Computed values

one-shot HSE06 on r2SCAN+rVV10 orbitals and geometries gives a free-standing (011) slab of polar orthorhombic (Pca21) HfO2 with 4 cation layers (polar axis c, with 1 × (OH⁻ added on the positive face and H⁺ added on the negative face) per 37 Å² cell) (remark: not checked against measurements; the bare film is only metastable) a formation energy per pair of surface charges from the clean film and H2O (negative when energetically favoured) of -3.217 eV.

LDA on r2SCAN+rVV10 geometries predicts that a free-standing (100) slab of nonpolar orthorhombic (Pbcn) Hf0.5Zr0.5O2 with 6 cation layers (indexed on a 4.9 × 5.7 × 5.2 Å cell, Hf and Zr in alternate planes, with 1 × (O replaced by NH) on each face per 30 Å² cell) (remark: not checked against measurements; the bare film is only metastable; it may have no barrier to the lower form; only metastable) has a ΔE per O → NH substitution vs. the bare slab (NH3 in, H2O out, negative if favorable) of 1.160 eV.

PBEsol on r2SCAN+rVV10 geometries predicts that a free-standing (100) slab of polar orthorhombic (Pca21) ZrO2 with 6 cation layers (polar axis c, with 1 HF taken up on each face per 26 Å² cell) (remark: not checked against measurements; the bare film is only metastable) has a ΔE_ads per HF vs. the bare slab (exothermic if negative) of -2.244 eV.